| compound | symmetry | case | theory | result |
|---|---|---|---|---|
| LaCuPdSb2 | Cmme | Bi substituting for Sb (4-fold site), 1 in 12 | r2SCAN+SOC | D(E) averaged from about 0.4 eV below to about 0.4 eV above EF 0.387 states/eV per atom |
| hexagonal Ti2CuAl3 | P63/mmc, hexagonal | - | DFT-r2SCAN | D(E) averaged from about 0.4 eV below to about 0.4 eV above EF 0.533 states/eV per atom; near-EF spin polarization -32.05 %; largest local magnetic moment (spin contribution) 0.728 Bohr magnetons |
| trigonal Ru2Cu7Al3 | P3m1, trigonal | neutral Al-on-Ru antisite defect (next to 4 Al, 9 Cu and 1 Ru), 36-atom host supercell | MS1 | D(E) averaged from about 0.4 eV below to about 0.4 eV above EF 0.427 states/eV per atom |
| tetragonal ordered Hf0.5Zr0.5Ga3 | P4/mmm, tetragonal | Al-on-Ga substitution (next to 8 Ga and 4 Hf), 1-in-24 replacement | BEEF-vdW | D(E) averaged from about 0.4 eV below to about 0.4 eV above EF 0.402 states/eV per atom |
| trigonal Sr3FeCu2O9 | P-3, trigonal | neutral Cu vacancy defect, 45-atom host supercell | DFT-r2SCAN | D(E) averaged from about 0.4 eV below to about 0.4 eV above EF 0.434 states/eV per atom; near-EF spin polarization -48.38 %; net spin magnetic moment per cell 13.38 Bohr magnetons; largest local magnetic moment (spin contribution) 2.358 Bohr magnetons |
| cubic YMnCo4 | F-43m, cubic | neutral Co vacancy defect, 24-atom host supercell | DFT-PBEsol | D(E) averaged from about 0.4 eV below to about 0.4 eV above EF 1.064 states/eV per atom; near-EF spin polarization -55.45 %; largest local magnetic moment (spin contribution) 3.685 Bohr magnetons |
| tetragonal Sr2TaNb4O9 | P4/mmm, tetragonal | - | BEEF-vdW | D(E) averaged from about 0.4 eV below to about 0.4 eV above EF 0.213 states/eV per atom |
| rhombohedral CaLa3Pt8 | R3m, rhombohedral | neutral Pt vacancy defect (site 2 of 4), 48-atom host supercell | HSE12s | D(E) averaged from about 0.4 eV below to about 0.4 eV above EF 0.423 states/eV per atom |
| orthorhombic Ti3Nb13 | Amm2, orthorhombic | Hf-on-Nb substitution (site 2 of 7), with 3.85% hafnium | DFT-PBEsol | D(E) averaged from about 0.4 eV below to about 0.4 eV above EF 1.486 states/eV per atom |
| TaW3S2Se6 | P-6m2 | P substituting for Se (site 1 of 3), 1 in 18 | r2SCAN+D3(BJ) | D(E) averaged from about 0.4 eV below to about 0.4 eV above EF 0.166 states/eV per atom |
| tetragonal Pt5Sn2 | P4/mmm, tetragonal | Bi-on-Sn substitution (12-fold site), with 12.5% bismuth | DFT-r2SCAN | D(E) averaged from about 0.4 eV below to about 0.4 eV above EF 0.286 states/eV per atom |
| cubic VPt3 | Pm-3m, cubic | Sc-on-Pt substitution, 1-in-24 replacement | DFT-PBEsol | D(E) averaged from about 0.4 eV below to about 0.4 eV above EF 0.994 states/eV per atom; near-EF spin polarization 65.92 %; net spin magnetic moment per cell 12.35 Bohr magnetons; largest local magnetic moment (spin contribution) 1.546 Bohr magnetons |
| rhombohedral Sc2Rh4ZnSn | R-3m, rhombohedral | - | rev-vdW-DF2 | D(E) averaged from about 0.4 eV below to about 0.4 eV above EF 0.339 states/eV per atom |
| orthorhombic Y3Si | Pnma, orthorhombic | neutral Y vacancy defect (3-fold site), 32-atom host supercell | HSEsol | D(E) averaged from about 0.4 eV below to about 0.4 eV above EF 0.847 states/eV per atom |
| monoclinic ScPdNiSi3 | C2/m, monoclinic | - | r2SCAN+SOC | D(E) averaged from about 0.4 eV below to about 0.4 eV above EF 0.368 states/eV per atom |
| orthorhombic ordered NbPd2In0.5Ga0.5 | Pmmm, orthorhombic | Li-on-Pd substitution, 1-in-16 replacement | DFT-PBEsol | D(E) averaged from about 0.4 eV below to about 0.4 eV above EF 0.634 states/eV per atom |